formula  space group  method  result
La2YMg3  P4/mmm, tetragonal  DFT (r2SCAN)  bulk resistivity times mean free path along the axis where the product is largest 21.0 ×10⁻¹⁶ Ω m²
WPd2Ag  P4/mmm, tetragonal  DFT (r2SCAN)  bulk resistivity times mean free path along the axis where the product is largest 11.5 ×10⁻¹⁶ Ω m²
Ag5ZnAl2  Pbam, orthorhombic  DFT (r2SCAN)  bulk resistivity times mean free path along the axis where the product is largest 14.4 ×10⁻¹⁶ Ω m²
La6BiO12  R-3, rhombohedral  DFT (r2SCAN)  bulk resistivity times mean free path along the axis where the product is largest 235 ×10⁻¹⁶ Ω m²; spin polarization P of the electric current -100 %
Li3Cu4CrO8  C2/m, monoclinic  r²SCAN+U  bulk resistivity times mean free path along the axis where the product is largest 105 ×10⁻¹⁶ Ω m²; spin polarization P of the electric current 100 %
Sn3Te3Se  P21/m, monoclinic  r²SCAN+rVV10  bulk resistivity times mean free path along the axis where the product is largest 40.2 ×10⁻¹⁶ Ω m²
HfTiPd4Zn2  P4/mmm, tetragonal  DFT (r2SCAN)  bulk resistivity times mean free path along the axis where the product is largest 10.9 ×10⁻¹⁶ Ω m²
CrPd3  I4/mmm, tetragonal  DFT (r2SCAN)  bulk resistivity times mean free path along the axis where the product is largest 12.0 ×10⁻¹⁶ Ω m²
HfSn2  Fddd, orthorhombic  DFT (r2SCAN)  bulk resistivity times mean free path along the axis where the product is largest 17.1 ×10⁻¹⁶ Ω m²
Sc2MgRh2  P4/mbm, tetragonal  DFT (r2SCAN)  bulk resistivity times mean free path along the axis where the product is largest 20.8 ×10⁻¹⁶ Ω m²
Sc3Ni3Zn8  Immm, orthorhombic  DFT (r2SCAN)  bulk resistivity times mean free path along the axis where the product is largest 23.5 ×10⁻¹⁶ Ω m²
Ba2RhPt3Ga4  P-4m2, tetragonal  DFT (r2SCAN)  bulk resistivity times mean free path along the axis where the product is largest 39.9 ×10⁻¹⁶ Ω m²
MgPd3Au4  C222, orthorhombic  DFT (r2SCAN)  bulk resistivity times mean free path along the axis where the product is largest 13.6 ×10⁻¹⁶ Ω m²
MnSn3  P-1, triclinic  DFT (r2SCAN)  bulk resistivity times mean free path along the axis where the product is largest 34.9 ×10⁻¹⁶ Ω m²
VOSe  P3m1, trigonal  r²SCAN+rVV10  bulk resistivity times mean free path along the axis where the product is largest 51.2 ×10⁻¹⁶ Ω m²; spin polarization P of the electric current -10 %
NiPd3Sb2  Cmc21, orthorhombic  DFT (r2SCAN)  bulk resistivity times mean free path along the axis where the product is largest 25.6 ×10⁻¹⁶ Ω m²
FeRh2  Cm  DFT (r2SCAN)  bulk resistivity times mean free path along the axis where the product is largest 28.6 ×10⁻¹⁶ Ω m²
PdAu2Sb4  C2/m, monoclinic  DFT (r2SCAN)  bulk resistivity times mean free path along the axis where the product is largest 20.0 ×10⁻¹⁶ Ω m²
Sr2Rh5Sn4  Fmmm, orthorhombic  DFT (r2SCAN)  bulk resistivity times mean free path along the axis where the product is largest 53.1 ×10⁻¹⁶ Ω m²
Sc2SbS  Pnma, orthorhombic  DFT (r2SCAN)  bulk resistivity times mean free path along the axis where the product is largest 78.6 ×10⁻¹⁶ Ω m²
YRuCu  Cmcm, orthorhombic  DFT (r2SCAN)  bulk resistivity times mean free path along the axis where the product is largest 16.2 ×10⁻¹⁶ Ω m²
Zr2CoZn  Amm2, orthorhombic  DFT (r2SCAN)  bulk resistivity times mean free path along the axis where the product is largest 26.5 ×10⁻¹⁶ Ω m²
HfVTe4  P2/m, monoclinic  r²SCAN+rVV10  bulk resistivity times mean free path along the axis where the product is largest 53.7 ×10⁻¹⁶ Ω m²; spin polarization P of the electric current -26 %
Ti3Sb  Pmmn  DFT (r2SCAN)  bulk resistivity times mean free path along the axis where the product is largest 83.6 ×10⁻¹⁶ Ω m²